CrMnPd6 (P4/mmm) / r2SCAN / bulk elastic modulus: 164 GPa
VW3Mo8 (Immm) / r2SCAN / electron occupation of the 3d subshell per vanadium atom: 3.8 / centroid of the occupied V 3d PDOS (E_F = 0): -1.99 eV / electron occupation of the 5d subshell per tungsten atom: 4.8 / centroid of the occupied W 5d PDOS (E_F = 0): -3.06 eV / electron occupation of the 4d subshell per molybdenum atom: 5.2 / centroid of the occupied Mo 4d PDOS (E_F = 0): -2.91 eV